DFT (PBEsol) gives the (100) surface of HfCu2Si2 (I4/mmm) (7.4 Å film) a surface energy per unit area of 1.97 J m⁻².
r2SCAN meta-GGA gives a BaMgPtGe2(100) slab (I-4m2) (8.8 Å thick) a surface energy per unit area of 0.84 J m⁻².
DFT (PBEsol) gives a BaSrAu4(11-20) slab (P6/mmm) (7.1 Å thick) a surface energy per unit area of 0.81 J m⁻².
HSE12s+SOC gives a RbNaHg2Br6(11-20) slab (R-3) (10.7 Å thick) (remark: doubtful: it includes the strain energy of another functional's geometry) a surface energy per unit area of 0.02 J m⁻².
PBEsol+D3(BJ) gives a KCl3(001) slab (P-1) (22.8 Å thick) (remark: doubtful: it includes the strain energy of another functional's geometry) a surface energy per unit area of 0.14 J m⁻².
r2SCAN meta-GGA predicts that the (010) surface of SrS2 (C2/c) (4.5 Å film) has a surface energy per unit area of 0.67 J m⁻².
MACE-MPA-0+D3(BJ) (machine-learned potential) predicts that a B2CS(110) slab (I-42d) (7.3 Å thick) has a surface energy per unit area of 1.12 J m⁻².
vdW-DF2 predicts that a Ba2Zn2Al(010) slab (C2/m) (9.9 Å thick) (remark: doubtful: it includes the strain energy of another functional's geometry) has a surface energy per unit area of 0.46 J m⁻².
r2SCAN meta-GGA predicts that a TaMo2B2(100) slab (P4/mbm) (12.1 Å thick) has a surface energy per unit area of 3.03 J m⁻².
r2SCAN meta-GGA gives an InSnBi(100) slab (I4mm) (5.4 Å thick) a surface energy per unit area of 0.24 J m⁻².
DFT (PBEsol) predicts that a SnSe3(010) slab (P21/m) (8.2 Å thick) has a surface energy per unit area of 0.29 J m⁻².
DFT (PBEsol) gives a MoCo2(001) slab (Cmcm) (6.1 Å thick) a surface energy per unit area of 3.00 J m⁻².
HSE12s gives a TaRhNiCu(100) slab (I-4m2) (3.8 Å thick) (remark: doubtful: it includes the strain energy of another functional's geometry) a surface energy per unit area of 2.50 J m⁻².
HSE12 gives a Ti4MoCo3(110) slab (P4/mmm) (4.3 Å thick) (remark: doubtful: it includes the strain energy of another functional's geometry) a surface energy per unit area of 2.22 J m⁻².
HSE06 hybrid DFT predicts that the (11-20) surface of MgCdS2 (R3m) (4.1 Å film) has a surface energy per unit area of 0.42 J m⁻².
optB86b-vdW gives a NiPtBi2(11-20) slab (P-3m1) (10.7 Å thick) (remark: doubtful: it includes the strain energy of another functional's geometry) a surface energy per unit area of 0.95 J m⁻².
PET-OMat-S (machine-learned potential) predicts that a PdNi3(10-10) slab (R-3m) (3.7 Å thick) has a surface energy per unit area of 1.93 J m⁻².
DFT (PBEsol) gives a LaPdGa2Si(100) slab (Imm2) (4.2 Å thick) a surface energy per unit area of 1.31 J m⁻².
PET-MAD-S 1.6 (machine-learned potential) predicts that a La4AsTe3(10-10) slab (R-3m) (6.4 Å thick) has a surface energy per unit area of 1.00 J m⁻².
HSE06 hybrid DFT predicts that the (100) surface of SrScPt2Zn (I-4m2) (10.4 Å film) (remark: doubtful: it includes the strain energy of another functional's geometry) has a surface energy per unit area of 1.03 J m⁻².
HSE06 hybrid DFT gives a Cs2CuAuBr6(100) slab (I4/mmm) (11.3 Å thick) a surface energy per unit area of 0.08 J m⁻².
r2SCAN meta-GGA predicts that the (11-20) surface of Lu2O2Se (P63/mmc) (7.4 Å film) has a surface energy per unit area of 1.14 J m⁻².
PET-OMat-S (machine-learned potential) predicts that an YGa4(100) slab (Imma) (6.6 Å thick) has a surface energy per unit area of 0.73 J m⁻².
r2SCAN meta-GGA gives a V2Sn(110) slab (I4/mmm) (11.4 Å thick) a surface energy per unit area of 1.52 J m⁻².